- gas-phase reaction ZrCl3(StBu) → ZrCl3 + StBu: PBE0-D3(BJ) interatomic distance from zirconium to the sulfur atom of the leaving ligand in the reactant 2.387 Å, overall Wiberg-Mayer bond order between the leaving ligand and the rest of the complex 1.18, relaxed force constant of the bond that breaks 208 N/m, Σq_Bader over the atoms of the leaving ligand, reactant state -0.45 e, electronic dissociation energy to unrelaxed fragments 382 kJ/mol